First-principles data

* AgMg2InSe4 (space group Cm): the study of doping limits (r2SCAN, against HSE06's band edges) CBM energy minus n-type Fermi-level pinning energy -0.142 eV, p-type Fermi-level pinning energy above the valence-band maximum 0.33 eV
* spinel CdEr2S4: the study of doping limits (r2SCAN+rVV10, against HSE06's band edges) CBM energy minus n-type Fermi-level pinning energy -0.74 eV, p-type Fermi-level pinning energy above the valence-band maximum 0.38 eV
* Ag2HgSnS4 (space group I-42m): the study of doping limits (r2SCAN, against HSE06's band edges) CBM energy minus n-type Fermi-level pinning energy -0.13 eV, p-type Fermi-level pinning energy above the valence-band maximum 0.32 eV
* hexagonal ScRbS2 (space group P6_3/mmc): the study of doping limits (r2SCAN, against HSE06's band edges) CBM energy minus n-type Fermi-level pinning energy -0.40 eV, p-type Fermi-level pinning energy above the valence-band maximum -0.18 eV
* Ag2InGaTe2Se2 (space group C2): the study of doping limits (r2SCAN+rVV10, against HSE06's band edges) CBM energy minus n-type Fermi-level pinning energy 0.26 eV
* tetragonal In3Hg2Ag3Te8 (space group P-4): the study of doping limits (r2SCAN, against HSE06's band edges) CBM energy minus n-type Fermi-level pinning energy -0.15 eV, p-type Fermi-level pinning energy above the valence-band maximum 0.14 eV, lesser of the p-type doping limit above EV and the n-type doping limit below EC -0.15 eV
* tetragonal SnHgRb2Te4 (space group I-42m): the study of doping limits (r2SCAN+rVV10, against HSE06's band edges) CBM energy minus n-type Fermi-level pinning energy -0.44 eV
* rhombohedral Al4C3 (space group R-3m): the study of doping limits (r2SCAN, against HSE06's band edges) CBM energy minus n-type Fermi-level pinning energy -0.154 eV, p-type Fermi-level pinning energy above the valence-band maximum 0.10 eV
* Hg2CdTe2S (space group Cmc21): the study of doping limits (r2SCAN+rVV10, against HSE06's band edges) CBM energy minus n-type Fermi-level pinning energy -0.51 eV, p-type Fermi-level pinning energy above the valence-band maximum -0.07 eV
* monoclinic MgNaBO3 (space group C2/c): the study of doping limits (r2SCAN, against HSE06's band edges) CBM energy minus n-type Fermi-level pinning energy 1.80 eV, p-type Fermi-level pinning energy above the valence-band maximum 0.19 eV
* monoclinic Al2GaP3 (space group Cc): the study of doping limits (r2SCAN, against HSE06's band edges) CBM energy minus n-type Fermi-level pinning energy -0.58 eV, p-type Fermi-level pinning energy above the valence-band maximum -0.19 eV, lesser of the p-type doping limit above EV and the n-type doping limit below EC -0.58 eV
* tetragonal ordered Sr0.8Ca0.2O (space group I4/m): the study of doping limits (r2SCAN+rVV10, against HSE06's band edges) CBM energy minus n-type Fermi-level pinning energy -0.17 eV, p-type Fermi-level pinning energy above the valence-band maximum 0.14 eV
* monoclinic CdLiNaO2 (space group C2/m): the study of doping limits (r2SCAN, against HSE06's band edges) CBM energy minus n-type Fermi-level pinning energy 0.319 eV, p-type Fermi-level pinning energy above the valence-band maximum 0.67 eV
* tetragonal CdCuAgSiS4 (space group I-4): the study of doping limits (r2SCAN, against HSE06's band edges) CBM energy minus n-type Fermi-level pinning energy 0.95 eV, p-type Fermi-level pinning energy above the valence-band maximum 0.50 eV, lesser of the p-type doping limit above EV and the n-type doping limit below EC 0.50 eV
* Hf2La2O7 pyrochlore: the study of doping limits (r2SCAN, against HSE06's band edges) CBM energy minus n-type Fermi-level pinning energy 0.80 eV, p-type Fermi-level pinning energy above the valence-band maximum 1.18 eV
* InSbS (space group C2/m): the study of doping limits (r2SCAN+rVV10, against HSE06's band edges) CBM energy minus n-type Fermi-level pinning energy 0.163 eV